Calculated properties

amorphous HfO₂ with 6.7 OH/nm² after adsorption of 0.8 HF/nm², removal of one surface atom as H2O(g), simulation cell with a 1.20 nm² cross-section parallel to the surface by HSE06//r2SCAN+rVV10 (remark: not checked against measurements; a rebuilt layer, which a real surface needn't reach; an upper bound; one patch of a glass that a learned potential made) → removal energy at the easiest site found, with any ligands taken from the surface 0.65 eV
a-Si₂N₂O with NH₂, OH and NH surface densities of 1.7, 3.4 and 3.4 nm⁻², reaction O-H* + SnCl4 → O-SnCl3* + HCl, 1.18 nm² slab cell, gas phase at 10 Pa by transition-state theory on HSE06-D3(BJ)//r2SCAN+rVV10 (remark: r2SCAN+rVV10 missed its lab check on sticking probabilities; its edge-sharing tetrahedra may be unusually reactive; one patch of a glass that a learned potential made; the slab has a lower form; with estimated vibrations) → log10 of the site-normalised net rate (s⁻¹) at 150 °C, parallel reactions not considered 2.4, log10 of the site-normalised net rate (s⁻¹) at 250 °C, parallel reactions not considered 2.1, log10 of the site-normalised net rate (s⁻¹) at 350 °C, parallel reactions not considered 1.4, log10 of the site-normalised net rate (s⁻¹) at 450 °C, parallel reactions not considered 1.0
a-Al₂O₃ on a-SiO₂, O atom (bonded to 1 H at 0.98 Å and 2 Al at 1.76 to 1.92 Å; bonded to the added H; 5.6 Å into the amorphous Al2O3 from the interface) at interstitial H (charge +1; 5.1 Å into the amorphous Al2O3 from the interface) in a stack by PBEsol ΔSCF on HSE06 geometries (remark: atoms' shifts narrowly missed their lab check; one small model of the interface; includes a wider rearrangement of the stack) → ΔEB(O 1s) relative to the same atom in the defect-free system 2.30 eV, O 1s ΔBE, initial-state part (with defect minus without, same atom) 1.82 eV, final-state relaxation contribution to the O 1s BE shift vs. the same atom with no defect 0.48 eV
amorphous Al₂O₃ with 7.2 OH groups/nm², surface O atom (bonded to H and Al, and to Al of the adsorbate; level with the adsorbate-free surface's top heavy atom) beside intact adsorbed AlMe2(OiPr), adsorbed at a surface density of 0.90 × 10¹⁴ per cm² by HSE06 ΔSCF on r2SCAN+rVV10 geometries (remark: its lab check passed, but had no case like this; one small patch, and a learned potential made the glass; the surface is metastable, as it has a lower form; a bond of the surface opens) → O 1s XPS peak position on a binding-energy scale zeroed at the adsorbate-free surface's vacuum level and calibrated with one measured line 538.27 eV, O 1s CLS relative to the substrate component 2.28 eV
reaction Ru(cymene)(chd)* → Ru(cyclo[CH2CHCHCHCHCH])(cymene)* + H* on Ru(10-15), chd: 1,3-cyclohexadiene, cymene: p-cymene by r2SCAN+rVV10//rev-vdW-DF2 (remark: the same calculation in rev-vdW-DF2 missed its lab check) → activation energy (Ea) relative to the adsorbed reactant state 0.05 eV, transition-state energy relative to the gas-phase reactant -6.35 eV
5-layer stack of MoS2 in AbA BaB CbC BaB AbA stacking, sites labeled bottom to top, uppercase for anions and lowercase for cations by optB86b-vdW (remark: not checked against measurements) → average electrostatic potential at the atoms of layer 2 relative to those of layer 1 (layers numbered from the bottom) 9.1 mV, average electrostatic potential at the atoms of layer 3 relative to those of layer 2 (layers numbered from the bottom) 58.2 mV, average electrostatic potential at the atoms of layer 4 relative to those of layer 3 (layers numbered from the bottom) -58.2 mV, average electrostatic potential at the atoms of layer 5 relative to those of layer 4 (layers numbered from the bottom) -9.1 mV
gaseous BCl2(OEt), name: dichloro(ethoxy)borane by CCSD(T)//ωB97X-D3(BJ) (remark: not checked against measurements) → vertical IE 11.54 eV, adiabatic ionization energy 10.84 eV
wurtzite ZnO with Mg on 50% of the cation sites, (0001) film at +3% biaxial strain, one quasi-random Zn24Mg24O48 cell by LDA (remark: the same calculation in r2SCAN+rVV10 missed its lab check) → high-frequency dielectric constant perpendicular to the c axis 3.72, εzz^∞ (z ∥ c) 3.82
a-InGaZnO (In:Ga:Zn = 1:2:1), In atom (neighbours O at 2.08, 2.08, 2.14, 2.19 and 2.20 Å; nearest metal Ga at 3.23 Å), no defects, quench #3 by HSE06 ΔSCF on r2SCAN geometries (remark: not checked against measurements; a learned potential made the glass) → XPS chemical shift ΔEb of the In 3d level relative to its mean in the defect-free film 0.37 eV
isolated Cu adatom on W(110) whose top layer contains Pd at a fraction of 1/4 by transition-state theory on RPBE with r2SCAN+rVV10's prefactor (remark: not checked against measurements; the added element's arrangement is assumed; the prefactor is assumed, and may be tenfold off) → Γex per path for adatom exchange with a surface atom at 25 °C 12000 s⁻¹, Γex per path for adatom exchange with a surface atom at 100 °C 540000 s⁻¹, Γex per path for adatom exchange with a surface atom at 250 °C 4e+07 s⁻¹, Γex per path for adatom exchange with a surface atom at 400 °C 4.4e+08 s⁻¹
W at the coincidence interface of Mo(110) with Ru(0001), substituting on the most compressed Mo site, one solute atom per 1.05 nm², matched at 15:16 surface cells, rotated by 24.7°, Ru strained by 3% and 0.9% by r²SCAN (remark: not checked against measurements; an idealized interface, with no sites tried inside the Ru) → ΔE_seg (bulk Mo substitutional reference, negative = exothermic segregation) 0.03 eV
bare TiN(100) surface relative to an amorphous Si₃N₄ surface with NH₂ and NH densities of 4.3 and 4.3 nm⁻², initial uptake of RuO4 after the inhibitor ethanethiol (100 Pa; a layer with a one-molecule gap in each cell wherever it stays), precursor partial pressure 10 Pa by transition-state theory on rev-vdW-DF2//r2SCAN+rVV10 (no better than guessing on published processes) (remark: this method missed its lab check on sticking probabilities; first steps on ideal surfaces, not a film's selectivity; one patch of a glass that a learned potential made; the slab has a lower form; this approach missed its lab check on selectivity; uptake on TiN(100) is rough) → log10 of the uptake rate on TiN(100) over that on Si₃N₄ at 150 °C 9.5, log10 of the uptake rate on TiN(100) over that on Si₃N₄ at 250 °C 9.0
low-density a-InGaZnO₄ (ρ = 4.75 g/cm³), O atom (bonded to 3 In and 1 Ga; 3.03 Å from the defect) at an O vacancy (charge +2; the missing O was bonded to 3 In and 1 Ga; nearest metals In at 2.4 Å, In at 2.6 Å, Ga at 2.7 Å, In at 3.0 Å and Zn at 3.6 Å) by HSE06 on r2SCAN geometries (remark: such values missed their lab check; a learned potential made the glass; the structure isn't a minimum in HSE06; includes a lasting rearrangement of the glass; the sign means little, as η is near 1) → ¹⁷O quadrupole coupling C_Q (eQV_zz/h) -3.05 MHz
amorphous Si3N4 with 4.3 NH2 and 4.3 NH per nm², reaction [C2H3O2]* + HfCp2Cl2 → Cl* + [C2H3O2]Hf(C5H5)2Cl (HfCp2Cl2 = dichlorobis(cyclopentadienyl)hafnium) at a full inhibitor layer of acetic acid (bound by AcOH + NH2* → C2H3O2* + NH3; 4.3 per nm²), less one molecule per cell,, 1.16 nm² cell, gas at 10 Pa by transition-state theory on HSE06-D3(BJ)//r2SCAN+rVV10 (remark: not checked against measurements; its edge-sharing tetrahedra may be unusually reactive; one patch of a glass that a learned potential made; the slab has a lower form; with estimated vibrations) → Arrhenius parameter Ea for the rate constant from the adsorbed state at 250 °C 2.60 eV, log10 of the forward rate constant from the adsorbed state (s⁻¹) at 250 °C -13.7, log10 of the reverse rate constant in s⁻¹ at 250 °C -7.5, Arrhenius-form activation energy for release of the gaseous product from the surface at 250 °C 0.91 eV, 250 °C desorption rate constant of the gaseous product, as log10(k/s⁻¹) 11.2, log10 of the reactive sticking coefficient at 250 °C -21.7
hydrogenated amorphous silicon nitride (SiN:H) with 20% H (modelled as Si44N62H26), reaction Si-H + CH3OH → Si-OCH3 + H2 of one molecule with one Si-H bond, at one 1.49 Å bond picked for a low product, with the attacked Si bonded to 1 H and 3 N, and the leaving H to 1 Si by r2SCAN+rVV10 (remark: not checked against measurements; the glass is a bond-switching model) → reactant complex energy with respect to the isolated molecule and the empty glass -0.73 eV
gaseous TaF2Cl2⁻, singlet, anion of: dichlorodifluorotantalum by ωB97X-D3(BJ) → Hirshfeld charge on Ta 0.21 e, Hirshfeld charge on each F atom -0.29 e, Hirshfeld charge on each Cl atom -0.32 e
cyclo[CH(SiI₂)CHCHCHCH]* ⟶ (Cp)* + SiI₂* on NiSi(111) with mixed Ni/Si termination by rev-vdW-DF2 (remark: not checked against measurements; the surface itself rearranges; a bond is so stretched that an adsorbate may be little more than its pieces) → energy of reaction with all species adsorbed separately -0.35 eV
ZnCl₂* → ZnCl* + Cl* on Rh(111) already carrying 11.9 × 10¹⁴ Zn adatoms/cm², 1.01 nm² of surface per periodic cell by rev-vdW-DF2 (remark: this method puts whole depositions too far uphill; the surface itself rearranges; an adsorbed state may be short-lived; the layer rearranges into a higher form than its reference, and a lower one may exist) → energy of reaction with all species adsorbed separately -0.10 eV
HfF₄(100) surface, ligand transfer F* + GeCl4 → Cl* + GeFCl3, which hands Cl to a top Hf atom (originally bonded to 6 F), simulation cell with a 1.52 nm² cross-section parallel to the surface by RPBE//r2SCAN+rVV10 (remark: r2SCAN+rVV10 missed its lab check on barriers) → activation barrier relative to the adsorbed state 0.67 eV, ETS − E_separated reactants 1.29 eV, activation energy of the reverse reaction, measured from the adsorbed products 0.15 eV, overall barrier height with desorption, max(Ej − Ei) for state j after state i 1.29 eV
anatase polymorph of TiO₂ with 1 O-site vacancy and substitution of 2 Ti by La per 12 formula units, lowest in energy of the arrangements tried, cell shape and volume relaxed by LDA (remark: the same calculation in r2SCAN+rVV10 missed its lab check; the rutile cell is probably only metastable; the rutile cell is partly reconstructed; the rutile cell can't hold a distortion that may lower it; the anatase cell is partly reconstructed; these methods wrongly put other TiO2 phases below rutile) → total energy referenced to the rutile polymorph -61.1 meV per formula unit
cleavage of Ti(C₂H₅)Br₃* into TiBr₃* and C₂H₅* on γ-TiAl(110) terminated by Al by rev-vdW-DF2 (remark: this method puts whole depositions too far uphill) → energy of reaction with all species adsorbed separately 0.29 eV
Si(001)-(2×1) slab with the remaining surface sites passivated by hydrogen, band of the Si-C stretch of CH bonded to C and Si (mixed with the motion of the slab's own bonds; 2 modes per cell) at the reacting site after the step C2H2(g) → C2H2* (at the two atoms of one dimer (bare Si and bare Si)), cell covering 2.4 square nanometres by r2SCAN+rVV10 (remark: not checked against measurements; this method's intensities are noisy on Si and Ge, and weak ones by twofold or more; the product may have lower forms) → out-of-plane IR intensity per cell 4.9 km/mol
isolated slab with 6 metal-atom layers built from bulk P21/c ZrO₂ in the (1̄11) orientation, bare, doped with 2 N for O and 1 O vacancy per 44 Å² cell, dopants in the second cation layer by PBEsol on r2SCAN+rVV10 geometries (remark: not checked against measurements) → nitrogen incorporation energy with uptake of NH₃ and release of H₂O 2.758 eV per N, ΔE_vac(doped) − ΔE_vac(undoped) with ΔE_vac taken as dopant-side face minus far face 0.26 eV
polar Pca2₁ phase of ZrO₂ with 6.25 cat.% Y and compensating vacancies on 1.56% of O sites, the Y filling adjacent cation planes perpendicular to b in turn, at zero stress, Zr₃₀Y₂O₆₃ supercell without domain walls, tensor axes: 1 long axis, 3 along P (P = 0 in fluorite) by r²SCAN (remark: not checked against measurements) → C11 338 GPa, C22 371 GPa, C33 368 GPa, C23 121 GPa, C13 101 GPa, C12 131 GPa
rutile-phase TiO₂ containing 1 Al and 1 Ta in place of Ti atoms per 8 formula units, lowest-energy config. found, (110) film strained to match SnO₂, s.g. P1, ideal rutile axes a ≤ b by GGA-PBEsol (remark: not checked against measurements; functionals give different space groups; for one orientation of the dopants; the cell is polar, so this may be a frozen ferroelectric's response; undoped rutile TiO2 comes out much too soft; includes local shifts around the defects) → formal-charge ionic polarization 50.8 μC/cm²
polar orthorhombic (Pca21) ZrO2 with Ba on 3.12% of the cation sites and compensating vacancies on 1.56% of the O sites, (001) film at +1% biaxial strain, one quasi-random Zr31BaO63 cell, uniform polarization reversal with the polar and spacer layers swapping roles by LDA (remark: not checked against measurements) → ferroelectric switching energy barrier 41.6 meV per formula unit, reaction energy of polarization switching, E_final − E_initial, without dopant rearrangement 25.7 meV per formula unit, Ps along c (ΔP/2) 48.6 μC/cm²
fluorinated In₂O₃(111) (bixbyite), 3.4 bridging F per nm², after replacing each of 0.6 O per nm² with 2 F, reaction O(surface) + 2 HF(g) → 2 F(surface) + H2O(g), simulation cell with a 1.78 nm² cross-section parallel to the surface by RPBE//r2SCAN+rVV10 (remark: not checked against measurements) → mean reaction energy between zero coverage and this coverage -0.97 eV
a-InGaZnO (In:Ga:Zn = 5:1:3), O atom (bonded to 3 In and 1 Zn at 1.98 to 2.46 Å), no defects, quench #4 by r2SCAN with semicore states (remark: such values missed their lab check; a learned potential made the glass; the sign means little, as η is near 1) → ¹⁷O quadrupole coupling C_Q (eQV_zz/h) -2.84 MHz
In (single atom) / free-standing pristine 1L 1T-HfS₂, adatom at its binding site by r2SCAN+rVV10 (remark: this method missed its lab check) → distance from the sheet's mid-plane 3.48 angstrom
conversion of HI* to H* + I* on a δ-Ni₂Si(100) slab terminated by its Ni layer (bulk axes b < a < c) by r2SCAN+rVV10//rev-vdW-DF2 (remark: the same calculation in rev-vdW-DF2 missed its lab check; the saddle is mainly another motion than the bond's breaking) → activation energy (Ea) relative to the adsorbed reactant state 0.05 eV, transition-state energy relative to the gas-phase reactant -0.82 eV
amorphous SiO₂ with 4.1 OH groups/nm², Si atom (in Cl5Si2; bonded to 3 Cl and Si) of the adsorbed product of the step O-H* + Si2Cl6 → O-Si(SiCl3)Cl2* + HCl (SiCl3 = trichlorosilyl), adsorbed at a surface density of 0.69 × 10¹⁴ per cm² by HSE06 ΔSCF on r2SCAN+rVV10 geometries (remark: not checked against measurements; one small patch, and a learned potential made the glass; the surface is metastable, as it has a lower form; the product may have lower forms) → ΔEB(Si 2p3/2) relative to Si coordinated by 3 Cl and one Si in Si₂Cl₆ gas -0.52 eV
diamond-cubic germanium, N_Ge, lowest formation energy configuration for each q by r²SCAN → isotropic elastic dipole in charge state +1 with the Fermi level at the VBM (positive for lattice expansion) -10.5 eV